* PdAl (space group P213): DFT (PBEsol) bulk modulus B0 167 GPa